Simulation summary

| Crystal | Case | Theory | Remark | Result |
|---|---|---|---|---|
| Ga at the Σ9 (221)[1-10] symmetric tilt grain boundary in fcc Ag | one solute atom per 0.76 nm² | RPBE | only its sign in r2SCAN was checked against measurements | free-surface minus interface segregation energy per solute atom (Rice-Wang, negative = embrittling), with the most stable site on either fracture surface 0.09 eV |
| bare W(110) | reaction [S]* + Mo(C6H6)2 → [S]Mo(C6H6)* + C6H6 at a full inhibitor layer of butanethiol (bound by BuSH → C4H9* + S* + ½ H2; 2.7 per nm²), 1.48 nm² cell, gas at 10 Pa | transition-state theory on r2SCAN+rVV10 | not checked against measurements; an unconfirmed saddle; with estimated vibrations | log₁₀ of the Arrhenius prefactor for the surface reaction starting from the adsorbed state, in s⁻¹, at 250 °C 11.9; base-10 logarithm of the unimolecular rate constant from the adsorbed state in s⁻¹ at 250 °C -9.3 |
| amorphous SiO2 surface at a coverage of 4.1 OH per nm² | C atom (in C8H20HfN2; bonded to 3 H and C; one of 4 alike) of the adsorbed product of the step O-H* + O-Hf(NEt2)3* → (O)2Hf(NEt2)2* + HNEt2 (earlier: Hf(NEt2)4 binds at O-H and loses NEt2 as HNEt2), adsorbed at an areal density of 0.69/nm² | r2SCAN on r2SCAN+rVV10 geometries | one small patch, and a learned potential made the glass; the surface is metastable, as it has a lower form; the product may have lower forms | ground-state QTAIM charge of C 0.00 e; QTAIM charge of C in the presence of the core hole, including the hole's charge -1.10 e; gain in QTAIM electron population of the adsorbate due to the core hole (exaggerates the charge transfer) 0.05; CLS_max − CLS_min for C 1s over like atoms (initial state) 0.31 eV |
| a-InGaZnO (In:Ga:Zn = 1:1:4) | Zn atom (bonded to 4 O; 3.40 Å from the defect) at an O vacancy (charge +2; the missing O was bonded to 1 In and 3 Zn; nearest metals Zn at 2.4 Å, Zn at 2.4 Å, Zn at 2.4 Å, In at 2.6 Å and Zn at 3.1 Å) | HSE06 on r2SCAN geometries | such values missed their lab check; a learned potential made the glass; includes a lasting rearrangement of the glass | C_Q(⁶⁷Zn) 20.1 MHz |